Calculated properties

According to RPBE on rescaled r²SCAN geometries, O hopping between interstitial positions in orthorhombic TiSi₂ (Fddd) (with a the shortest axis and c the longest) (remark: not checked against measurements; reaching this path from the most stable site may cost more) has a migration energy Em within the (010) plane excluding ZPE of 0.47 eV and an activation energy for migration in the (010) plane including r2SCAN zero-point energy of 0.44 eV.